| Formula | Space group | System | Theory | Work function [eV] |
|---|---|---|---|---|
| N3 Sc2 Zr1 | C2/m | (131) surface plane | DFT (r2SCAN) | 2.09 |
| LiSc4Se5S | C2/m | (110) surface | DFT (r2SCAN) | 3.75 |
| Cu1 Ni2 Zr2 | Immm | (112) surface plane, no spin | DFT (r2SCAN) | 3.94 |
| In4 Sb3 Se1 | I-42m | (102) surface plane | r²SCAN+rVV10 | 4.05 |
| Co1 Mn6 Ru1 | Cmmm | (221) surface plane | DFT (r2SCAN) | 4.54 |
| Cu3 Pd4 | C2/m | (112) surface plane | DFT (r2SCAN) | 5.05 |
| Os1 Pt3 Sc4 | P4/mmm | (118) surface plane | DFT (r2SCAN) | 3.52 |
| Gd1 Ir1 | Cmcm | (101) surface plane | DFT (r2SCAN) | 3.83 |
| In3 Nb12 Ta1 | Pmmm | (101) surface plane | DFT (r2SCAN) | 4.21 |
| O1 Zn2 Zr4 | P4/mmm | (103) surface plane | DFT (r2SCAN) | 4.14 |
| Cu1 Pr2 Si1 | P2₁/m | (100) surface plane | DFT (r2SCAN) | 2.69 |
| Ta3 W2 | I4/mmm | (001) surface plane | r²SCAN+rVV10 | 4.09 |
| ordered FeGe₀.₅Si₀.₅ | P4/mmm | (102) surface plane, no spin | r²SCAN+rVV10 | 4.89 |
| La3 Rh1 Sn1 | Pnma | (103) surface plane | DFT (r2SCAN) | 2.54 |
| Ga1 Mn1 Ni2 | I4/mmm | (100) surface plane | DFT (r2SCAN) | 4.55 |
| LiCa3Ga3 | C2/m | (100) surface | DFT-PBEsol | 2.98 |